DFT results

compound	space group	system	functional	remark	result
cubic BaAgAlH6	F-43m, cubic	neutral Ag vacancy defect, 36-atom supercell	PBEsol	-	mean outward shift of the defect site's first shell of neighbours 0.117 Å; largest shift of a host atom 0.152 Å
orthorhombic Ba2MgBi2	Cmc21, orthorhombic	(110) surface plane, 19.2 Å thick	r2SCAN	-	electron affinity 2.0 eV
trigonal ordered WSe0.5Te1.5	P-3m1, trigonal	neutral interstitial Te, 48-atom supercell	HSE06	doubtful: the cells may differ in a second way, such as a distortion that only some of them made, so their differences needn't come from the stated change	calculated widest gap near the Fermi level 0.390 eV; calculated gap between filled and empty levels 0.390 eV
Ag2TlBiCl6	R3	-	HSE06	-	calculated widest gap near the Fermi level 3.975 eV; calculated gap between filled and empty levels 3.975 eV
trigonal HfPd2Te6	P-3m1, trigonal	Mo substituting for Pd, 1 out of 8	TM	doubtful: it includes the strain energy of another functional's geometry	substitution energy 1.0 eV
orthorhombic BiSF	Pnma, orthorhombic	neutral interstitial F, 24-atom supercell	rVV10	-	net spin moment of the cell 1 μB; largest spin moment on one atom 0.425 μB
tetragonal SrLa4Se5	I4/mmm, tetragonal	(110) surface plane, 6.0 Å thick	PET-OMat-S (machine-learned potential)	-	surface energy 0.4 J/m²
monoclinic Pb5Sn3SeTe7	Cm, monoclinic	neutral Sn vacancy defect (site 1 of 3), 48-atom supercell	r2SCAN	-	mean outward shift of the defect site's first shell of neighbours 0.031 Å; largest shift of a host atom 0.206 Å
LiCaCoH6	-	slab cut parallel to the (110) plane, ~9 Å thick, outermost H replaced by Cl	HSE06	doubtful	largest spin moment on one atom 0.765 μB
cubic MgTiIrAl	F-43m, cubic	(110) surface plane, 17.5 Å thick	LDA	doubtful: it includes the strain energy of another functional's geometry	surface energy 2.0 J/m²
orthorhombic MgAlInTe4	Ama2, orthorhombic	-	AM05	doubtful: it includes the strain energy of another functional's geometry	formation energy -0.4 eV per atom
tetragonal ordered Mg0.2Cd0.8S0.6Te0.4	I-4m2, tetragonal	-	r2SCAN	doubtful	hole mass (harmonic mean over directions) 0.393 m_e
Fr2TaOCl5	I4mm	-	SOGGA	-	hole mass (harmonic mean over directions) 2.385 m_e
orthorhombic CuAgSn8	C222, orthorhombic	-	PBEsol	-	formation energy 0.0 eV per atom
trigonal ordered Mg0.25Cd0.75S0.75Se0.25	P3m1, trigonal	(11-20) surface plane, 4.1 Å thick	r2SCAN	-	electron affinity 3.5 eV
HfTa2N	P4/nmm	-	PBEsol	-	density of states within about 0.4 eV of the Fermi level 0.667 states/eV per atom
rhombohedral MgHf2C	R3m, rhombohedral	B substituting for C, 1 out of 7	PBEsol	-	substitution energy 1.1 eV
cubic CrAsSe	P213, cubic	-	PBEsol	-	bulk modulus 100 GPa
monoclinic Mg2ZrO4	C2/m, monoclinic	neutral Mg vacancy defect, 42-atom supercell	HISS	-	calculated widest gap near the Fermi level 3.247 eV; calculated gap between filled and empty levels 2.984 eV; net spin moment of the cell 2 μB; largest spin moment on one atom 0.746 μB
rhombohedral Pt3Ni4	R3m, rhombohedral	Fe substituting for Ni (site 3 of 4), 25% Fe doping	LDA	-	density of states within about 0.4 eV of the Fermi level 1.388 states/eV per atom; spin polarisation near the Fermi level -37.37 %; net spin moment of the cell 5.283 μB; largest spin moment on one atom 2.611 μB
ilmenite zinc metastannate	-	Nb substituting for Zn, 1 out of 8	r2SCAN	-	substitution energy 0.0 eV
orthorhombic Ag2In	Cmcm, orthorhombic	(001) surface plane, 9.6 Å thick	HSE06	doubtful	work function 4.3 eV
tetragonal TiGa2	I41/amd, tetragonal	-	PBEsol	-	volume 15 Å³ per atom
orthorhombic YNbN2O	Pmc21, orthorhombic	-	HSE12+SOC	-	calculated band gap 3.7 eV
rhombohedral Ta2W4Mo	R-3m, rhombohedral	Re substituting for W (next to 3 Mo, 4 Ta and 7 W), 1 out of 16	r²SCAN+rVV10	doubtful: it includes the strain energy of another functional's geometry	substitution energy -0.5 eV
orthorhombic ordered In0.8Al0.2As0.2Sb0.8	Imm2, orthorhombic	-	SevenNet-0+D3(BJ) (machine-learned potential)	-	formation energy -0.1 eV per atom
rhombohedral Nb2AuC	R-3m, rhombohedral	neutral interstitial Nb, 28-atom supercell, elemental reference states	PET-OMAD-S (machine-learned potential)	-	formation energy 2.2 eV
Rh2Sn3	P63/mmc	-	PBEsol	-	density of states within about 0.2 eV of the Fermi level 0.376 states/eV per atom
monoclinic Sc4Ag2HgAl	C2/m, monoclinic	-	PBEsol	-	density of states within about 0.4 eV of the Fermi level 0.910 states/eV per atom
Ir2Ni	I4/mmm	-	vdW-DF-cx	-	density of states within about 0.2 eV of the Fermi level 1.300 states/eV per atom; mean Fermi velocity 4.005 10⁵ m/s
monoclinic MoPAs	C2/m, monoclinic	neutral Mo on the As site, 36-atom supercell	HSE06	-	density of states within about 0.4 eV of the Fermi level 0.265 states/eV per atom
monoclinic ordered InGa0.5Al0.5S3	C2/c, monoclinic	(110) surface plane, 8.3 Å thick	HSE06	-	surface energy 0.4 J/m²